DFT results

With TASK, we obtain for an interstitial C atom close to the interface between SiO2 and 4H-SiC(1-100) (in a-SiO2 0.6 Å from interface 2, nearest neighbours 1 C + 1 O when q = +2, 1 C + 2 Si when q = -2) (remark: one site in one model; one charge is only metastable; not converged with the cell's size; the same calculation in HSE06 missed its lab check) a (-1/-2) charge transition level above the VBM of 4H-SiC of 3.01 eV.